Calculated properties

r²SCAN gives orthorhombic Sc$_2$Zn$_2$Ga$_3$ (Cmcm, #63) a mean atoms-in-molecules (AIM) charge on Sc of 1.53 e, a mean atoms-in-molecules (AIM) charge on Zn of -0.24 e and a mean atoms-in-molecules (AIM) charge on Ga of -0.85 e. r²SCAN predicts that orthorhombic Ca$_2$ZnGa (Amm2, #38) has a mean atoms-in-molecules (AIM) charge on Ca of 1.32 e, a mean atoms-in-molecules (AIM) charge on Zn of -1.20 e and a mean atoms-in-molecules (AIM) charge on Ga of -1.43 e. r²SCAN gives Ca2LaAg2Sn2 (R-3m) a mean atoms-in-molecules (AIM) charge on Ca of 1.29 e, a mean atoms-in-molecules (AIM) charge on La of 1.52 e, a mean atoms-in-molecules (AIM) charge on Ag of -0.80 e and a mean atoms-in-molecules (AIM) charge on Sn of -1.25 e. r²SCAN gives YSbO4 (I41/a) a mean atoms-in-molecules (AIM) charge on Y of 2.32 e, a mean atoms-in-molecules (AIM) charge on Sb of 2.95 e and a mean atoms-in-molecules (AIM) charge on O of -1.32 e. r²SCAN predicts that orthorhombic BaCu$_3$Ga (Imma, #74) has a mean atoms-in-molecules (AIM) charge on Ba of 1.23 e, a mean atoms-in-molecules (AIM) charge on Cu of -0.34 e and a mean atoms-in-molecules (AIM) charge on Ga of -0.23 e. r2SCAN+rVV10 predicts that orthorhombic CsLaHgS$_3$ (Cmcm, #63) has a mean atoms-in-molecules (AIM) charge on Cs of 0.83 e, a mean atoms-in-molecules (AIM) charge on La of 1.92 e, a mean atoms-in-molecules (AIM) charge on Hg of 0.38 e and a mean atoms-in-molecules (AIM) charge on S of -1.04 e. r²SCAN predicts that orthorhombic NiPtGa (Pnma, #62) has a mean atoms-in-molecules (AIM) charge on Ni of 0.04 e, a mean atoms-in-molecules (AIM) charge on Pt of -0.72 e and a mean atoms-in-molecules (AIM) charge on Ga of 0.68 e. r²SCAN gives Sr3IrO6 (P21/c) a mean atoms-in-molecules (AIM) charge on Sr of 1.61 e, a mean atoms-in-molecules (AIM) charge on Ir of 2.30 e and a mean atoms-in-molecules (AIM) charge on O of -1.19 e. r2SCAN+rVV10 predicts that cubic Cs$_2$SrHgCl$_6$ (Fm$\bar{3}$m, #225) has a mean atoms-in-molecules (AIM) charge on Cs of 0.89 e, a mean atoms-in-molecules (AIM) charge on Sr of 1.60 e, a mean atoms-in-molecules (AIM) charge on Hg of 1.00 e and a mean atoms-in-molecules (AIM) charge on Cl of -0.73 e. r2SCAN+rVV10 gives monoclinic Ba$_2$InBiSb (P2$_1$/m, #11) a mean atoms-in-molecules (AIM) charge on Ba of 1.28 e, a mean atoms-in-molecules (AIM) charge on In of 0.00 e, a mean atoms-in-molecules (AIM) charge on Bi of -1.04 e and a mean atoms-in-molecules (AIM) charge on Sb of -1.54 e. r²SCAN predicts that NbMoSi (P-62m) has a mean atoms-in-molecules (AIM) charge on Nb of 1.04 e, a mean atoms-in-molecules (AIM) charge on Mo of -0.08 e and a mean atoms-in-molecules (AIM) charge on Si of -0.96 e. r²SCAN predicts that Zr2Ti3Ga4 (P21/c) has a mean atoms-in-molecules (AIM) charge on Zr of 1.36 e, a mean atoms-in-molecules (AIM) charge on Ti of 1.16 e and a mean atoms-in-molecules (AIM) charge on Ga of -1.55 e. r2SCAN+rVV10 predicts that monoclinic Y$_6$BiSb$_3$Se$_2$ (C2/m, #12) has a mean atoms-in-molecules (AIM) charge on Y of 1.72 e, a mean atoms-in-molecules (AIM) charge on Bi of -1.72 e, a mean atoms-in-molecules (AIM) charge on Sb of -1.83 e and a mean atoms-in-molecules (AIM) charge on Se of -1.57 e. r²SCAN predicts that LaNiAuAl2 (P4/nmm) has a mean atoms-in-molecules (AIM) charge on La of 1.57 e, a mean atoms-in-molecules (AIM) charge on Ni of -1.63 e, a mean atoms-in-molecules (AIM) charge on Au of -2.86 e and a mean atoms-in-molecules (AIM) charge on Al of 1.46 e. r²SCAN predicts that tetragonal Sc$_3$ZrCu$_2$ (P4/mmm, #123) has a mean atoms-in-molecules (AIM) charge on Sc of 1.35 e, a mean atoms-in-molecules (AIM) charge on Zr of -0.85 e and a mean atoms-in-molecules (AIM) charge on Cu of -1.59 e. r2SCAN+rVV10 predicts that monoclinic KLaTiS$_4$ (P2$_1$/m, #11) has a mean atoms-in-molecules (AIM) charge on K of 0.85 e, a mean atoms-in-molecules (AIM) charge on La of 1.94 e, a mean atoms-in-molecules (AIM) charge on Ti of 1.77 e and a mean atoms-in-molecules (AIM) charge on S of -1.14 e. r2SCAN+rVV10 predicts that La2ZnSnBi3 (P-4m2) has a mean atoms-in-molecules (AIM) charge on La of 1.45 e, a mean atoms-in-molecules (AIM) charge on Zn of -0.05 e, a mean atoms-in-molecules (AIM) charge on Sn of -0.42 e and a mean atoms-in-molecules (AIM) charge on Bi of -0.81 e. r2SCAN+rVV10 gives InAlP2Se8 (P222) a mean atoms-in-molecules (AIM) charge on In of 1.13 e, a mean atoms-in-molecules (AIM) charge on Al of 2.24 e, a mean atoms-in-molecules (AIM) charge on P of 0.52 e and a mean atoms-in-molecules (AIM) charge on Se of -0.55 e. r2SCAN+rVV10 gives orthorhombic BaYCuTeSe$_2$ (Cmcm, #63) a mean atoms-in-molecules (AIM) charge on Ba of 1.44 e, a mean atoms-in-molecules (AIM) charge on Y of 1.92 e, a mean atoms-in-molecules (AIM) charge on Cu of 0.21 e, a mean atoms-in-molecules (AIM) charge on Te of -1.08 e and a mean atoms-in-molecules (AIM) charge on Se of -1.24 e. r²SCAN predicts that tetragonal NdIrSi$_3$ (I4mm, #107) has a mean atoms-in-molecules (AIM) charge on Nd of 1.62 e, a mean atoms-in-molecules (AIM) charge on Ir of -2.37 e and a mean atoms-in-molecules (AIM) charge on Si of 0.25 e. r²SCAN predicts that tetragonal Na$_3$AuO$_2$ (P4$_2$/mnm, #136) has a mean atoms-in-molecules (AIM) charge on Na of 0.85 e, a mean atoms-in-molecules (AIM) charge on Au of 0.01 e and a mean atoms-in-molecules (AIM) charge on O of -1.29 e. r2SCAN+rVV10 predicts that Rb3In2I5 (C2/m) has a mean atoms-in-molecules (AIM) charge on Rb of 0.82 e, a mean atoms-in-molecules (AIM) charge on In of 0.64 e and a mean atoms-in-molecules (AIM) charge on I of -0.75 e. r²SCAN gives tetragonal CeNiRhSi$_2$ (P4/nmm, #129) a mean atoms-in-molecules (AIM) charge on Ce of 1.54 e, a mean atoms-in-molecules (AIM) charge on Ni of -0.85 e, a mean atoms-in-molecules (AIM) charge on Rh of -0.96 e and a mean atoms-in-molecules (AIM) charge on Si of 0.13 e. r²SCAN gives cubic VPt$_3$ (Pm$\bar{3}$m, #221) a mean atoms-in-molecules (AIM) charge on V of 1.40 e and a mean atoms-in-molecules (AIM) charge on Pt of -0.47 e.